Computed values

## Ir(111) slab, initially bare, with O surface coverage of 5.2 atoms per square nanometre, 0.76 nm² supercell
r2SCAN+rVV10 results
number of broken back bonds in the cell: 0

## Cl-terminated Ge(111) (one Cl per top Ge) with 14.4 O per nm² adsorbed, 1.25 nm² supercell
r2SCAN+rVV10 results
remark: a rebuilt layer, which a real surface needn't reach
number of broken back bonds in the cell: 21

## Rh(111) slab, initially bare, with I surface coverage of 12.1 atoms per square nanometre, 0.75 nm² supercell
r2SCAN+rVV10 results
remark: a rebuilt layer, which a real surface needn't reach; r2SCAN+rVV10's magnetism here may be an artefact
number of broken back bonds in the cell: 9

## initially bare W(110), after adsorbing 1.2 Br per nm², 0.85 nm² cell
r2SCAN+rVV10 results
number of broken back bonds in the cell: 0